Calculated properties

C-type Sc2O3, +3.38% shear, axes [001] and [110] by PBE => mean electron mass 1.15 electron masses
Pb4TeSe3 [Pm-3m, no. 221], uniaxial strain ∥ [111]: -2.4% by PET-MAD-S 1.6 (machine-learned potential) => energy relative to the unstrained cell 1.769 meV/atom, uniaxial stress, positive in tension -0.730 GPa
Cs4BaBr6 [R-3c, no. 167] by PBEsol => mean electron mass 0.35 electron masses
AlInN2 [P4/mmm, no. 123] by PBEsol => calculated smallest direct gap 2.414 eV [observed: Al0.5In0.5N (alloy, wurtzite, P63mc): optical gap 2.56 eV (film, sputtered on sapphire, degenerate n-type 10^20-10^21 cm-3, Burstein-Moss shifted)]
In2Te5 [I4/m, no. 87] by revPBE (remark: doubtful) => mean electron mass 0.32 electron masses
In3P2Sb [Imm2, no. 44] by PBEsol => density 5.192 g/cm³, mean distance to the nearest neighbour 2.587 Å, lattice constant a 4.298 Å, lattice constant b 12.91 Å, lattice constant c 6.088 Å, mean distance from the P site to its 4 nearest neighbours 2.565 Å
ScTaPb2Ge2 [C2], +3% biaxial strain in the (100) plane by LDA => density of states within about 0.2 eV of the Fermi level 0.474 states/eV per atom
NbWGeSi3 [Amm2, no. 38] by PBE => calculated band gap 0.0 eV